Simulation summary

## amorphous In-Zn-O with In:Zn = 1:1, Zn atom (bonded to 4 O; to 5 O without the defect; 2.58 Å from the defect) at an O vacancy holding two H (charge +2; as one H on metal and a hydroxyl; the missing O was bonded to 2 In and 2 Zn; nearest metals Zn at 1.9 Å, In at 2.1 Å, Zn at 2.6 Å, In at 3.0 Å and In at 3.6 Å)
LAK on r²SCAN geometries results
remark: such values missed their lab check; a learned potential made the glass
quadrupole coupling C_Q of ⁶⁷Zn: 18.8 MHz

## amorphous In-Zn-O with In:Zn = 1:3, Zn atom (bonded to 4 O; 3.91 Å from the defect) at interstitial H (charge -1; as H on metal; nearest metals Zn at 1.6 Å, Zn at 1.7 Å, Zn at 2.0 Å, Zn at 2.6 Å and Zn at 3.4 Å)
HSE06 on r²SCAN geometries results
remark: such values missed their lab check; a learned potential made the glass; usually not the lowest form at this charge
quadrupole coupling C_Q of ⁶⁷Zn: 15.1 MHz

## amorphous In-Zn oxide (In:Zn = 1:5), Zn atom (bonded to 5 O; to 4 O without the defect; 3.67 Å from the defect) at interstitial H (charge -1; as a hydroxyl; nearest metals Zn at 2.5 Å, Zn at 2.5 Å, Zn at 2.5 Å, Zn at 2.6 Å and Zn at 3.1 Å)
HSE06 on r²SCAN geometries results
remark: such values missed their lab check; a learned potential made the glass; it may ionize in a larger cell; metals trap two of the electrons, and in HSE06 such forms are almost never as stable as charge +1; the sign means little, as η is near 1
quadrupole coupling C_Q of ⁶⁷Zn: -13.4 MHz

## amorphous Ga-Zn-O with Ga:Zn = 5:1, Zn atom (bonded to 4 O; 3.19 Å from the defect) at interstitial H (charge -1; as a hydroxyl; nearest metals Ga at 2.5 Å, Ga at 2.8 Å, Ga at 2.8 Å, Ga at 2.8 Å and Zn at 3.2 Å)
LAK on r²SCAN geometries results
remark: such values missed their lab check; a learned potential made the glass; metals trap two of the electrons
quadrupole coupling C_Q of ⁶⁷Zn: 14.3 MHz